DFT results

1. bare (110) face of In$_{0.5}$Ga$_{0.5}$As, surface As atom (bonded to 2 Ga and In, and to Si of the adsorbate; 0.5 Å below the adsorbate-free surface's top heavy atom) beside reacted SiCl4 (split into Cl3Si (on As) and Cl (on Ga)), at a coverage of 0.69/nm²: r2SCAN on r2SCAN+rVV10 geometries (remark: the alloy is an ordered stand-in; other products may be lower) net Bader charge of the arsenic atom in the ground state -0.79 e, final-state partial charge on As from Bader analysis, including the charge of the core hole -0.94 e
2. cubic copper [Fm$\bar{3}$m], cleavage through a sheet of As on Cu sites in the (100) plane, Γ_As = 3.92 nm⁻² (1 per 4 primitive 2D cells), cell charge q = 0, cleavage between atomic planes spaced by 1.79 Å, pre-cleavage state with As in the host: r2SCAN As Bader charge -0.34 e, shortest As-Cu interatomic distance 2.527 Å, expansion perpendicular to the sheet 0.19 Å
3. rutile germanium dioxide, Sb incorporated on the Ge sublattice neighboring As incorporated on the Ge sublattice, charge 0, atom: As with 6 O at 1.91 to 2.14 Å, part of the defect: r2SCAN net Bader charge on As in the ground state 1.94 e
4. germanium, substitutional Sn dopant neighboring a substitutional As dopant, at the measured lattice, charge +1, atom: As with 3 Ge at 2.48 Å and 1 Sn at 2.63 Å, part of the defect: r2SCAN net Bader charge on As in the ground state -0.49 e
5. gallium arsenide, Sc incorporated on the Ga sublattice, defect charge of 0: r2SCAN As Bader charge averaged over 4 atoms located 2.6 Å from the center of the defect -0.93 e, Ga Bader charge averaged over 3 atoms located 4.0 Å from the center of the defect 0.67 e, Ga Bader charge averaged over 8 atoms located 4.1 Å from the center of the defect 0.67 e, As Bader charge averaged over 4 atoms located 4.7 Å from the center of the defect -0.67 e